{"compound": "hexagonal BN", "system": "B_N-Mg_B complex, at the measured lattice, charge +2, spin 1/2, about Cs symmetry, nucleus: B with 2 N at 1.42 to 1.48 Å, 2.9 Å from the atom with the most spin, mean of 2 alike", "method": "r²SCAN on HSE06 geometries", "boron-11 quadrupole coupling constant (QCC) [MHz]": 3.05, "spin-up minus spin-down electron count in the atom's Voronoi cell [electrons]": 0.076}